Calculated properties

Compound	Symmetry	System	Functional	Result
Pt2CoAl3	P4/mmm, No. 123	+1.5% [110] uniaxial strain	hybrid DFT (HSE06)	volume 13 Å^3/atom
SrBe2N2	I4/mcm, No. 140	at the lattice parameters of BaBe2N2	MN12-SX	calculated lowest direct band-gap energy E_dir 2.045 eV